Q: What does rev-vdW-DF2 give for a two-dimensional structure of Cd$_{3}$Br$_{4}$Cl$_{2}$ (P$\bar{1}$, triclinic) (2L)?
A: The electron effective mass is 0.34 m_e.

Task: estimate the PBE result for La$_{3}$AlGa$_{2}$O$_{9}$ (P$\bar{3}$m1, trigonal).
Answer: electron effective mass 0.63 m_e

Task: estimate the r2SCAN+rVV10 result for a two-dimensional structure of V$_{2}$MoO$_{8}$ (Cm, monoclinic) (thickness 1 layer).
Answer: electron effective mass 1.01 m_e

Q: What does LDA give for a two-dimensional structure of WMoSe$_{4}$ (Pmma, orthorhombic) (2L) (remark: doubtful)?
A: The electron effective mass is 0.70 m_e.

Q: What does SCAN give for ScGaF$_{6}$ (R$\bar{3}$, rhombohedral)?
A: The electron effective mass is 1.02 m_e.

Q: What does r2SCAN+D4 give for Bi2Te2S (R-3m)?
A: The electron effective mass is 0.08 m_e.

Task: estimate the LDA result for Y$_{2}$Sc$_{4}$AlInN$_{8}$ (Fmmm, orthorhombic).
Answer: electron effective mass 0.24 m_e

Q: What does PBE give for HfSiO$_{4}$ (Pmmm, orthorhombic)?
A: The electron effective mass is 0.48 m_e.

Task: estimate the r2SCAN result for Sn$_{2}$SiGeO$_{8}$ (Pm, monoclinic).
Answer: electron effective mass 0.24 m_e

Q: What does WC give for Al4AsP3 (P-43m)?
A: The electron effective mass is 0.30 m_e.

Task: estimate the LDA result for Pb$_{2}$Si$_{3}$C$_{5}$ (C2, monoclinic).
Answer: electron effective mass 0.31 m_e

Task: estimate the PBE+D3(BJ) result for α-CsPbI$_{3}$.
Answer: electron effective mass 0.17 m_e

Q: What does rev-vdW-DF2 give for Ge$_{4}$SSe$_{3}$ (Pm, monoclinic)?
A: The electron effective mass is 0.27 m_e.

Task: estimate the PBE result for InGaAlP3 (Imm2).
Answer: electron effective mass 0.13 m_e

Task: estimate the PBE result for Mg3SnGe2Si2N8 (P1).
Answer: electron effective mass 1.02 m_e

Q: What does PBE+D3(BJ) give for a two-dimensional structure of SbPO$_{4}$ (P2$_{1}$/m, monoclinic) (2L) (remark: doubtful)?
A: The electron effective mass is 6.13 m_e.

Q: What does r2SCAN give for In$_{2}$GaB$_{3}$N$_{3}$P$_{3}$ (P31m, trigonal)?
A: The electron effective mass is 0.20 m_e.

Task: estimate the r2SCAN result for Sr$_{3}$ZrHfTiO$_{9}$ (Amm2, orthorhombic).
Answer: electron effective mass 0.80 m_e

Task: estimate the LDA result for Cd$_{3}$ZnS$_{4}$ (Cm, monoclinic).
Answer: electron effective mass 0.11 m_e

Q: What does PBE+D3(BJ) give for InGaS$_{3}$ (Cc, monoclinic)?
A: The electron effective mass is 0.24 m_e.

Q: What does LDA give for a two-dimensional structure of W$_{2}$S$_{3}$Se (Cm, monoclinic) (2L) (remark: doubtful)?
A: The electron effective mass is 0.54 m_e.

Q: What does PBE+D3(BJ) give for 4H-SnS$_{2}$?
A: The electron effective mass is 0.37 m_e.

Task: estimate the GFN1-xTB (tight binding) result for Cu$_{3}$AgBr$_{4}$ (P$\bar{4}$3m, cubic).
Answer: electron effective mass 0.43 m_e

Task: estimate the PBE+D3 result for BeGeAsP (I2$_{1}$2$_{1}$2$_{1}$, orthorhombic).
Answer: electron effective mass 0.33 m_e

Task: estimate the PBE+D3(BJ) result for TiBr$_{2}$Cl$_{2}$ (C2, monoclinic).
Answer: electron effective mass 3.96 m_e

Q: What does PBEsol+D3(BJ) give for a two-dimensional structure of Sb$_{2}$OTe$_{2}$ (C2/m, monoclinic) (2L)?
A: The electron effective mass is 1.10 m_e.

Task: estimate the PBE result for Cs$_{6}$O$_{2}$ICl (P$\bar{6}$m2, hexagonal).
Answer: electron effective mass 0.37 m_e

Task: estimate the AM05 result for HfSn$_{2}$S$_{2}$Se$_{4}$ (Cm, monoclinic) (remark: doubtful: the gap is so narrow that the bands may be inverted).
Answer: electron effective mass 1.11 m_e

Task: estimate the RPBE result for MgCdGe$_{2}$O$_{6}$ (R3, rhombohedral).
Answer: electron effective mass 0.24 m_e

Q: What does PBE+D3(BJ) give for a two-dimensional structure of 4H-GaSe (2L)?
A: The electron effective mass is 0.14 m_e.

Task: estimate the PBE+D3 result for Al7Ga2P3As6 (Cm) (remark: doubtful).
Answer: electron effective mass 0.32 m_e

Task: estimate the TPSS result for Cd10SeSTe8 (Pm).
Answer: electron effective mass 0.09 m_e